Calculated properties

Crystal	Space group	Theory	Calculated excess of the smallest direct bandgap over the fundamental bandgap at the DD-RSH-CAM level [eV]
sillenite PbBi<sub>12</sub>O<sub>20</sub>	-	DD-RSH-CAM with spin-orbit coupling	0.09
VBO4	I-4	DD-RSH-CAM	0.00